First-principles data

formula & symmetry & functional & bulk modulus B$_0$ [GPa] \\
\hline
Pt$_{10}$AlGaAs$_2$ & I4/mmm & SevenNet-l3i5 (machine-learned potential) & 198 \\